Pd2Si (P-62m), free-standing 0.79 nm diameter [0001] nanowire, 12 atoms per repeat, as Pd8Si4, 300 K, current along the wire
functional: RPBE on rescaled r²SCAN geometries
remark: not checked against measurements; very sensitive to the Fermi level
ballistic conductance for a Fermi level shift of -0.2 eV: 2.45 G₀
ballistic conductance for a Fermi level shift of -0.1 eV: 2.83 G₀
ballistic conductance for a Fermi level shift of +0.1 eV: 1.24 G₀
ballistic conductance for a Fermi level shift of +0.2 eV: 1.01 G₀

W (Im-3m, cubic), free-standing 0.62 nm diameter [100] nanowire, 6 atoms/cell, 300 K, I ∥ wire axis
functional: PBEsol on rescaled r²SCAN geometries
remark: not checked against measurements; very sensitive to the Fermi level
ballistic conductance for a Fermi level shift of -0.2 eV: 9.08 G₀
ballistic conductance for a Fermi level shift of -0.1 eV: 9.22 G₀
ballistic conductance for a Fermi level shift of +0.1 eV: 1.66 G₀
ballistic conductance for a Fermi level shift of +0.2 eV: 3.17 G₀